| Crystal | Space group | Functional | Result | expt. |
|---|---|---|---|---|
| tetragonal uranium aluminum silicide UAl2Si | No. 123 | r2SCAN | density 7.27 g/cm³; energy above competing phases -6 meV/atom; cohesive energy 4.64 eV/atom; states at Fermi level 0.53 per eV per atom | - |
| monoclinic scandium vanadium carbide Sc2V2C3 | No. 12 | r2SCAN | density 4.40 g/cm³; energy above competing phases -10 meV/atom; cohesive energy 6.41 eV/atom; states at Fermi level 0.52 per eV per atom | - |
| HfTi3 | P63/mmc | r2SCAN | density 7.19 g/cm³; energy above competing phases 44 meV/atom; cohesive energy 5.07 eV/atom; states at Fermi level 0.88 per eV per atom | - |
| Re3TcGa2Al2Si4 | P4mm | r2SCAN | density 9.87 g/cm³; energy above competing phases -5 meV/atom; cohesive energy 5.51 eV/atom | - |
| rhombohedral GeMg3O12Ti4 | No. 148 | r2SCAN | density 3.85 g/cm³; energy above competing phases 29 meV/atom; cohesive energy 6.13 eV/atom | - |
| cubic ordered Ge0.125Si0.875 | No. 215 | r2SCAN | density 2.74 g/cm³; energy above competing phases 4 meV/atom; cohesive energy 4.57 eV/atom | - |
| orthorhombic TiNbAl2 intermetallic | No. 38 | r2SCAN | density 4.89 g/cm³; energy above competing phases 77 meV/atom; cohesive energy 4.94 eV/atom; states at Fermi level 0.48 per eV per atom | - |
| CdPtO2(OH)2 | C2/m | r2SCAN+rVV10 | density 7.31 g/cm³; energy above competing phases 9 meV/atom; cohesive energy 3.95 eV/atom | - |
| willemite (zinc silicate) | - | r2SCAN | density 4.26 g/cm³; energy above competing phases -33 meV/atom; cohesive energy 4.97 eV/atom | density = 3.9 g/cm³ (willemite) |
| orthorhombic YIrZn intermetallic | No. 63 | r2SCAN | density 10.17 g/cm³; energy above competing phases 16 meV/atom; cohesive energy 4.97 eV/atom; states at Fermi level 0.47 per eV per atom | - |
| triclinic BrCd6Cu12MoSe6Sn5Te17 | No. 1 | r2SCAN+rVV10 | density 6.00 g/cm³; energy above competing phases 88 meV/atom; cohesive energy 3.19 eV/atom | - |
| rhombohedral Ca4I3KP2 | No. 166 | r2SCAN | density 3.35 g/cm³; energy above competing phases 22 meV/atom; cohesive energy 3.61 eV/atom | - |